With r²SCAN, we obtain for the (20-21) surface of CeNi4Zn (P-6m2) a surface energy per unit area of 1.70 J m-2. With r²SCAN, we obtain for a (101) slab of MnSi₂ (P4/mmm) a surface energy per unit area of 1.63 J m-2. Calculations on a (112) slab of ScAg₂Sn (P4/mmm) with r²SCAN yield a surface energy per unit area of 1.00 J m-2. With r²SCAN, we obtain for the (001) surface of Zr4NbGa3 (I4/mcm) a surface energy per unit area of 1.89 J m-2. Calculations on a (021) slab of InGa₂As₃ (Cc) with r²SCAN+rVV10 yield a surface energy per unit area of 0.94 J m-2. With r²SCAN, we obtain for a (100) slab of Ti₃Mo₃B₄ (Amm2) a surface energy per unit area of 3.50 J m-2. Calculations on a (010) slab of Fe₅CoGa₂ (Pbam) with r²SCAN yield a surface energy per unit area of 2.23 J m-2. Calculations on a (010) slab of BaCaMoF₇ (P2₁/c) with r²SCAN+U yield a surface energy per unit area of 0.56 J m-2.